K1 La1 O6 Sn2 in P4/mmm, No. 123, at 2.5 GPa by DFT-PBE → V/N 13.6 Å³ per atom
Li2TaNbO6 in R-3, at 3 GPa by DFT-PBE → effective mass of electrons 0.64 m0